Calculated properties

When an oxygen–rhenium defect pair (O(S)–Re(Mo)) in 2H-MoS2 (P63/mmc, no. 194) is calculated with hybrid DFT (HSE06) (remark: at or just beyond a band edge in HSE06), the (-/0) defect level above the top of the valence band is 1.47 eV and the (-/0) defect level below the bottom of the conduction band is -0.04 eV.

When a nitrogen-for-tellurium substitution in ScSbTe3 (Pnma, no. 62) (4c lattice site at (0.49, 0.25, 0.62) in reduced coordinates) is calculated with r2SCAN+rVV10 with HSE06 band edges, the (-/0) defect level above the top of the valence band is 0.01 eV and the (-/0) defect level below the bottom of the conduction band is 1.14 eV.

When Ca4PdO6 (R-3c, no. 167) is calculated with DFT (r2SCAN), the NN Pd–O separation is 2.02 angstrom and the NN Ca–O separation is 2.32 angstrom.

We ran hybrid DFT (HSE06) on the (100) surface of Li3NbO4 (I-43m) (ending in Li3O3 over NbO, from the bulk band edges) and found that its E_vac − E_VBM is 7.29 eV.